At the r²SCAN level, NpFeB4 (space group Pbam) (remark: the magnetic order is undecided) shows a maximum magnetic moment on an individual atom of 2.91 μB, a spontaneous magnetization of 0.99 T and an unsigned degree of spin polarisation at E_F of 75 %. According to GGA-PBE, TiCl3 (space group Pnnm) has a maximum magnetic moment on an individual atom of 0.81 μB, a spontaneous magnetization of 0.12 T, an unsigned degree of spin polarisation at E_F of 100 % and an energy advantage of parallel spin alignment over the best alternative arrangement of 8 meV per magnetic atom. According to GGA-PBE, Co₂O₅P (space group I4₁/amd, tetragonal) has a maximum magnetic moment on an individual atom of 2.46 μB, a spontaneous magnetization of 0.00 T, an unsigned degree of spin polarisation at E_F of 0.0 % and an energy advantage of parallel spin alignment over the best alternative arrangement of -150 meV per magnetic atom. At the r²SCAN level, KNi₂STe (space group I4mm, tetragonal) (remark: the magnetic order is undecided) shows a maximum magnetic moment on an individual atom of 0.77 μB, a spontaneous magnetization of 0.19 T, an unsigned degree of spin polarisation at E_F of 41 % and an energy advantage of parallel spin alignment over the best alternative arrangement of 3 meV per magnetic atom.